Computed values

a-SiO$_{2}$ with OH:Si = 1:6 (Si$_{36}$O$_{75}$H$_{6}$ cell), reaction Si-O + HBr → Si-Br + H-O of one molecule with one Si-O bond, at one 1.61 Å bond picked as typical, with the attacked Si bonded to 4 O, and the leaving O to 2 Si at an angle of 156° to the bond, with the molecule beside it, before it reacts by r²SCAN+rVV10 (remark: the glass is a bond-switching model) => interatomic distance from the attacked Si center to the leaving-group O 1.62 Å, internuclear distance r between the attacked silicon and the bromine of the attacking molecule 4.04 Å, interatomic distance between the reacting molecule's Br and the migrating H 1.42 Å, r(leaving O···transferred H) 2.46 Å